Simulation summary

r²SCAN+rVV10 predicts that TaV3Se8 (P-6m2) has an E_f of -0.87 eV atom⁻¹.